Computed values

According to r2SCAN meta-GGA, CmHTe (P-6m2) has a hole effective mass in the ab plane of 0.28 m₀ and a hole eff. mass (c direction) of 1.8 m₀.
According to r2SCAN meta-GGA, rhombohedral PdMn3S6 (R-3) has an elastic constant C15 of 3.4 GPa.
According to r2SCAN meta-GGA, hexagonal Zn5Y (P6/mmm) has an ε_2^inter(3 eV) of 23 and an ε_2^inter(5 eV) of 7.9.
According to r2SCAN meta-GGA, Mn3Pd4Ga (I4/mmm) has a net magnetization of 0.58 μ_B/atom.
At the r2SCAN meta-GGA level, orthorhombic Ga3NiV12 (Pmmm) shows a mean Bader effective charge Q_B of V of 0.42 e, a mean Bader effective charge Q_B of Ni of -1.47 e and a mean Bader effective charge Q_B of Ga of -1.19 e.
According to r2SCAN+rVV10, monoclinic C12H8CuN2O4 (Cc) has a pressure derivative of the band gap of -24.2 meV/GPa, a calculated band gap volume deformation potential of 0.24 eV, a calculated dE_g^dir/d ln V of 0.06 eV and a K of 9.7 GPa.
At the r2SCAN+rVV10 level, monoclinic Hg2CeI8 (C2/m) shows an occupation n_5d per Ce atom of 2.1, an occupation n_4f per Ce atom of 1.1, a centroid of the occupied Ce 4f PDOS (E_VBM = 0) of -1.00 eV, an occupation n_5d per Hg atom of 10, a centroid of the occupied Hg 5d PDOS (E_VBM = 0) of -6.38 eV and an occupation n_5p per I atom of 5.3.
According to r2SCAN meta-GGA, monoclinic Zn12AgMg16 (Cm) has an average volume of magnesium atoms by Bader partitioning of 7.6 Å^3, an average volume of silver atoms by Bader partitioning of 33.7 Å^3 and an average volume of zinc atoms by Bader partitioning of 30.5 Å^3.
According to r2SCAN meta-GGA, tetragonal InRh4Ca2As3 (P-4m2) has an electric field gradient V_zz at Ca of 1.12 ×10²¹ V/m², a η_Q(Ca) of 0.71, an absolute value of eQV_zz/h at the calcium nucleus of 1.10 MHz, a maximum calcium nuclear quadrupole resonance (NQR) frequency of 0.224 MHz, an electric field gradient V_zz at In of -11.9 ×10²¹ V/m² and a η_Q(In) of 0.00.
According to r2SCAN meta-GGA, orthorhombic IrPS (Pca2_1) has an electron effective mass m* of 0.63 m₀.
According to r2SCAN meta-GGA, tetragonal AlPtSc2 (P4/mmm) has an ε_2^inter(0.5 eV) of 41, an ε_2^inter(0.75 eV) of 29, an ε_2^inter(1 eV) of 29, an ε_2^inter(1.25 eV) of 31, an ε_2^inter(1.5 eV) of 25 and an ε_2^inter(2 eV) of 18.
According to r2SCAN meta-GGA, CaMg2S3 (P-3m1) has a bulk elastic modulus of 73 GPa.
At the r2SCAN meta-GGA level, Pd7Pt (Fm-3m) shows a normalized volume derivative of the magnetic moment, (V/M)(dM/dV) of 2.41 and a K of 190 GPa.
According to r2SCAN+U+rVV10, cubic MoTlCs2Cl6 (Fm-3m) has a formation energy of -1.73 eV atom⁻¹.
According to r2SCAN meta-GGA, tetragonal TaCu2AgS4 (P-42m) has an occupation n_4d per Ag atom of 9.8, a centroid of the occupied Ag 4d PDOS (E_VBM = 0) of -3.75 eV, an occupation n_3d per Cu atom of 9.7, a centroid of the occupied Cu 3d PDOS (E_VBM = 0) of -2.10 eV, an occupation n_5d per Ta atom of 3.9 and an occupation n_3p per S atom of 4.6.
According to r2SCAN meta-GGA, monoclinic ZnCa2Ge (P2_1/m) has a ρλ product along the least favorable axis of 849 ×10⁻¹⁶ Ω m².
At the r2SCAN meta-GGA level, tetragonal Ir2VNb5 (P-4m2) shows an ε_2^inter(0.5 eV) of 80, an ε_2^inter(0.75 eV) of 80, an ε_2^inter(1 eV) of 63, an ε_2^inter(1.25 eV) of 45, an ε_2^inter(1.5 eV) of 46 and an ε_2^inter(2 eV) of 39.
At the r2SCAN+rVV10 level, hexagonal AgCuBa2P2 (P-6m2) shows a R(450 nm) of 39 %, a R(550 nm) of 45 %, a R(633 nm) of 43 % and a R(650 nm) of 42 %.
According to r2SCAN meta-GGA, Hf2NbGe2 (P4/mbm) has an ε_2^inter(3 eV) of 15 and an ε_2^inter(5 eV) of 12.
At the r2SCAN meta-GGA level, tetragonal Al2Pt2Y (P4/nmm) shows a density of states at the Fermi level with spin-orbit coupling of 0.55 per eV per atom and a cohesion energy calculated with SO coupling of 5.51 eV atom⁻¹.
According to r2SCAN+rVV10, triclinic C11H19ClNNbOSi (P-1) has an elastic constant C45 of -0.9 GPa, an elastic constant C46 of -0.9 GPa and an elastic constant C56 of -1.4 GPa.
At the r2SCAN meta-GGA level, Ir3InB (R-3m) shows a shear modulus G of 92.1 GPa, a Young's modulus (Y) of 243 GPa, a Poisson ratio of 0.32, a crystallographic density D_x of 16.2 g/cm3, a K of 221 GPa and a universal anisotropy index A^U of 0.68.
According to r2SCAN meta-GGA, monoclinic Au8Ag3Cu2 (P2/m) has an unscreened Drude ħω_p of 6.64 eV, a minimum Drude plasma frequency over polarization directions of 6.08 eV, a negative of the ratio of the real to the imaginary part of the permittivity at 633 nm of 2.2, a solar absorptance α_s (opaque) of 21 %, a visible transmittance T_vis at a film thickness of 10 nm of 46 % and a hyperbolic bandwidth of 0.00 eV.
At the r2SCAN meta-GGA level, Mg14CrCu (P-6m2) shows a formation energy of 0.05 eV atom⁻¹.